Computed values

When the gas-phase dissociative ionization e⁻ + TeO(OH)2 → Te(OH)2 + O⁺ + 2 e⁻ is calculated with r2SCAN-D4//ωB97X-D3(BJ) (remark: not checked against measurements), the reaction threshold energy from thermochemistry at 0 K is 18.01 eV.
When the gas-phase ion-pair formation e⁻ + NiCp → Ni⁺ + Cp⁻ + e⁻ is calculated with PBE0-D3(BJ)//ωB97X-D3(BJ) (remark: not checked against measurements), the reaction threshold energy from thermochemistry at 0 K is 8.79 eV.
When the gas-phase dissociative electron attachment e⁻ + IrMe(CO)4 → Ir(CO)4⁻ + CH3 is calculated with r2SCAN-D4//ωB97X-D3(BJ) (remark: not checked against measurements), the reaction threshold energy from thermochemistry at 0 K is -0.98 eV.
When the gas-phase dissociative electron attachment e⁻ + PhEt → C8H9⁻ (SMILES C[CH]c1ccccc1) + H (parent molecule: ethylbenzene) is calculated with r2SCAN-D4//ωB97X-D3(BJ) (remark: not checked against measurements), the reaction threshold energy from thermochemistry at 0 K is 2.76 eV.
We ran r2SCAN-D4//ωB97X-D3(BJ) on the gas-phase dissociative ionization e⁻ + SnH3(NEt2) → SnH2(NEt2) + H⁺ + 2 e⁻ (remark: not checked against measurements) and found that its reaction threshold energy from thermochemistry at 0 K is 16.42 eV.
When the gas-phase ion-pair formation e⁻ + SnCl2(NHMe2) → SnCl2⁻ + HNMe2⁺ + e⁻ is calculated with PBE0-D3(BJ)//ωB97X-D3(BJ) (remark: not checked against measurements), the reaction threshold energy from thermochemistry at 0 K is 7.59 eV.
We ran PBE0-D3(BJ)//ωB97X-D3(BJ) on formation of a rearranged ScH(NH2)⁺ ion via e⁻ + ScH2(NH2) → ScH(NH2)⁺ + H + 2e⁻ in the gas phase (remark: not checked against measurements; a ground state's spin is unsure) and found that its reaction threshold energy from thermochemistry at 0 K is 9.23 eV.
We ran CCSD(T)//ωB97X-D3(BJ) on the gas-phase dissociative electron attachment e⁻ + SnMe(OH)2 → SnMe(OH)⁻ + OH (remark: not checked against measurements) and found that its reaction threshold energy from thermochemistry at 0 K is 1.80 eV.
We ran PBE0-D3(BJ)//ωB97X-D3(BJ) on the gas-phase ion-pair formation e⁻ + SiMe2(SH) → SiMe(SH)⁺ + CH3⁻ + e⁻ (remark: not checked against measurements) and found that its reaction threshold energy from thermochemistry at 0 K is 10.48 eV.
We ran CCSD(T)//ωB97X-D3(BJ) on I atom elimination from IrOI upon gas-phase electron capture to leave the IrO⁻ anion (remark: not checked against measurements; some of this molecule's thresholds have a large triples correction; a ground state's spin is unsure) and found that its reaction threshold energy from thermochemistry at 0 K is 0.79 eV.
When the gas-phase dissociative ionization e⁻ + MoMe(CO)2 → Mo(CO)2 + CH3⁺ + 2 e⁻ is calculated with CCSD(T)//ωB97X-D3(BJ) (remark: not checked against measurements; some of this molecule's thresholds have a large triples correction; a ground state's spin is unsure), the reaction threshold energy from thermochemistry at 0 K is 12.38 eV.
We ran B2GP-PLYP-D3(BJ)//ωB97X-D3(BJ) on the gas-phase dissociative ionization e⁻ + In(C5Me5) → In + C5Me5⁺ + 2 e⁻ (remark: not checked against measurements) and found that its reaction threshold energy from thermochemistry at 0 K is 9.80 eV.
We ran ωB97M-V//ωB97X-D3(BJ) on the gas-phase reaction e + CoCl(NH2) → NH2⁺ + CoCl + 2e (remark: not checked against measurements; unsure, as CCSD(T) disagrees) and found that its reaction threshold energy from thermochemistry at 0 K is 14.38 eV.
We ran r2SCAN-D4//ωB97X-D3(BJ) on the gas-phase dissociative electron attachment e⁻ + GaH(NMe3) → GaH⁻ + NMe3 (remark: not checked against measurements) and found that its reaction threshold energy from thermochemistry at 0 K is 0.36 eV.
We ran ωB97M-V//ωB97X-D3(BJ) on the dissociative attachment process e + WH2F → F⁻ + WH2 in the gas phase (remark: not checked against measurements) and found that its reaction threshold energy from thermochemistry at 0 K is 2.53 eV.
We ran ωB97M-V//ωB97X-D3(BJ) on the gas-phase ion-pair formation e⁻ + MoCpF2 → MoF2⁺ + Cp⁻ + e⁻ (remark: not checked against measurements; a ground state's spin is unsure) and found that its reaction threshold energy from thermochemistry at 0 K is 10.46 eV.